At the PET-MAD-S 1.6 (machine-learned potential) level, Sc4C2SbAs (P-6m2, #187) (under biaxial strain of -1% in the (11-20) plane) shows an E_strained − E_unstrained of 1.727 meV atom⁻¹ and an avg. in-plane stress (+ = tension) of -1.705 GPa.
According to PET-OMat-S (machine-learned potential), ordered Sc2Cd0.5Zn0.5Cu (R-3m, #166) (under biaxial strain of +1.5% in the (0001) plane) has an E_strained − E_unstrained of 3.973 meV atom⁻¹ and an avg. in-plane stress (+ = tension) of 2.206 GPa.
According to PET-MAD-S 1.6 (machine-learned potential), Sr2YBiO2Te3 (Cm) (+2.4% biaxial strain in the (001) plane) has an E_strained − E_unstrained of 6.237 meV atom⁻¹ and an avg. in-plane stress (+ = tension) of 1.406 GPa.
According to CHGNet 0.3.0 (machine-learned potential), Mg3S2Te (P-3m1) (-3% uniaxial strain along [11-20]) has an E_strained − E_unstrained of 3.391 meV atom⁻¹ and a σ (uniaxial, tension positive) of -1.709 GPa.
According to PET-OMat-S (machine-learned potential), La4Ti3O12 (R-3, #148) (under biaxial strain of +0.8% in the (0001) plane) has an E_strained − E_unstrained of 1.606 meV atom⁻¹ and an avg. in-plane stress (+ = tension) of 2.534 GPa.
According to MACE-MPA-0 (machine-learned potential), ordered Ge0.875Si0.125 (P-4m2, #115) (-2.4% (001) biaxial strain, out-of-plane dimension fixed) has an E_strained − E_unstrained of 14.90 meV atom⁻¹ and an avg. in-plane stress (+ = tension) of -4.589 GPa.
According to SevenNet-0+D3(BJ) (machine-learned potential), Cs2PdF3Br (Amm2, #38) (under biaxial strain of -1.5% in the (001) plane) has an E_strained − E_unstrained of 1.280 meV atom⁻¹ and an avg. in-plane stress (+ = tension) of -0.526 GPa.
At the GGA-PBEsol level, ordered MnAl1.5Ga1.5 (C222, #21) (under biaxial strain of -1.2% in the (001) plane) (remark: doubtful) shows an E_strained − E_unstrained of 3.177 meV atom⁻¹.
At the Stillinger-Weber (force field) level, ordered Hg0.4Cd0.6S0.8Te0.2 (R3m, #160) (under biaxial strain of +2.25% in the (10-10) plane) shows an E_strained − E_unstrained of 8.564 meV atom⁻¹ and an avg. in-plane stress (+ = tension) of 2.262 GPa.
At the PET-OMat-S (machine-learned potential) level, Cd5Mg2Te7 (R3m, #160) (-0.8% uniaxial strain parallel to [0001]) shows an E_strained − E_unstrained of 0.299 meV atom⁻¹ and a σ (uniaxial, tension positive) of -0.349 GPa.
At the MACE-MPA-0+D3(BJ) (machine-learned potential) level, Ba4Sr3MgGe4 (Pm, #6) (+2.25% (001) biaxial strain, out-of-plane dimension fixed) shows an E_strained − E_unstrained of 7.100 meV atom⁻¹ and an avg. in-plane stress (+ = tension) of 1.443 GPa.
At the EAM (force field) level, AgPtCu2 (P2/c, #13) (under biaxial strain of +1% in the (001) plane) shows an E_strained − E_unstrained of 1.877 meV atom⁻¹ and an avg. in-plane stress (+ = tension) of 2.146 GPa.
At the MACE-MPA-0 (machine-learned potential) level, Ba2PrRuO6 (P4/mmm, #123) (+4.5% [100] uniaxial strain, lateral dimensions fixed) shows an E_strained − E_unstrained of 19.62 meV atom⁻¹ and a σ (uniaxial, tension positive) of 8.295 GPa.
According to LDA, GeBi2Te4 (R-3m, #166) (-3.6% uniaxial strain parallel to [11-20]) has an E_strained − E_unstrained of 8.461 meV atom⁻¹ and a σ (uniaxial, tension positive) of -2.447 GPa.
According to PET-OMAD-S (machine-learned potential), BaPbAu2As2 (P-3m1, #164) (under biaxial strain of +0.8% in the (11-20) plane) has an E_strained − E_unstrained of 0.892 meV atom⁻¹ and an avg. in-plane stress (+ = tension) of 0.737 GPa.
According to PET-OMAD-S (machine-learned potential), HfZr5GaSb2 (Amm2) (-3% biaxial strain in the (001) plane) has an E_strained − E_unstrained of 21.00 meV atom⁻¹ and an avg. in-plane stress (+ = tension) of -5.476 GPa.